First-principles data

zirconium disilicide(001) slab (space group Fddd), 8.9 Å film by PBEsol → work function φ 3.4 eV [observed: ZrSi2 (Cmcm): work function = 3.9 eV]
IrCuAl4 (space group I422) by PET-OMat-S (machine-learned potential) → minimum optical phonon frequency ω_min at the Γ point (imaginary modes negative) 114.2 cm⁻¹
face-centered cubic lithium metal(001) slab, 15.1 Å film by SCAN → work function φ 3.1 eV [observed: Li (phase not stated): work function = 2.9 eV (polycrystal, flagged as not well substantiated, field emission)]
NiFe (space group R-3m) by PW91 → net magnetization 1.6 μB per atom [observed: Fe0.5Ni0.5 (alloy, Fm-3m): saturation moment per atom = 1.56 μB (single crystal, 300 K, disordered, volume magnetization)]
Ge2BiSb3Te8 (space group Pm), neutral Cu interstitial, 28-atom cell, from the pure elements by LDA (remark: doubtful: it includes the strain energy of another functional's geometry) → E_form 0.4 eV
SrPd2PAs (space group P4mm) by PW91 (remark: doubtful: it includes the strain energy of another functional's geometry) → formation energy -0.8 eV atom⁻¹
A-type yttria(11-20) slab, 11.0 Å film by revPBE → EA 1.4 eV [observed: Y2O3 (Ia-3): electron affinity = 1.84 eV]
ScBiFe2O6 (space group R3), nickel substituting for iron (3-fold site), 1 in 8 by PBEsol → total spin moment ms of the cell 2.043 Bohr magnetons, maximum site-projected spin moment 3.691 Bohr magnetons
MoRuN2 (space group Pnnm), (100) surface, 9.9 Å film by LDA (remark: doubtful: it includes the strain energy of another functional's geometry) → surface energy per unit area 1.6 J m⁻²
magnesium chromate (space group Cmcm), niobium substituting for chromium, 16.7% Nb by PBEsol → theoretical max. energy gap near EF 2.231 eV, theoretical HOMO-LUMO energy gap ΔEHL 0.000 eV
A7 antimony, neutral vacancy, 32-atom cell, from the pure elements by TPSS (remark: doubtful: it includes the strain energy of another functional's geometry) → E_form 1.2 eV [observed: Sb (rhombohedral, R-3m): vacancy formation energy = 1.4 eV]
α-PbO2-type germania, silver substituting for germanium, 12.5% Ag by PBEsol → total spin moment ms of the cell 1 Bohr magnetons, maximum site-projected spin moment 0.359 Bohr magnetons
Au3Cu(111) slab (space group Pm-3m), 6.9 Å film by SCAN (remark: doubtful: it includes the strain energy of another functional's geometry) → surface energy per unit area 1.0 J m⁻²
Sn3Ge3N8 (space group P-6) by MACE-MPA-0 (machine-learned potential) → formation energy 0.1 eV atom⁻¹
GaGe2SbTe5 (space group P3m1) by rev-vdW-DF2 → lattice parameter a 4.195 Å, cell parameter along the c axis 16.77 Å
In4PSbAs2 (space group Pmm2) by PET-OMat-S (machine-learned potential) → Voigt–Reuss–Hill shear modulus 24.69 GPa, polycrystalline Young's modulus (Hill) 62.92 GPa, frequency of the highest optical mode at Γ in the computed cell 284.3 cm⁻¹, mixing enthalpy with respect to Pmm2 In4PSb3 and Pmm2 In4PAs3 5.575 meV/atom, νH 0.274, HV (empirical estimate) 3.728 GPa